Calculations on a surface O atom (bonded to 2 Al, and to B of the adsorbate; 0.3 Å below the adsorbate-free surface's top heavy atom) beside intact adsorbed BCl3 on bare amorphous Al2O3 (coverage 0.90 per nm²) with r2SCAN+rVV10 (remark: one small patch, and a learned potential made the glass; at best metastable, as a reacted form is lower; a bond of the surface opens) yield a minimum O–Al bond length of 1.81 Å, a maximum O–Al bond length of 1.90 Å and a surface–adsorbate O–B bond length of 1.43 Å.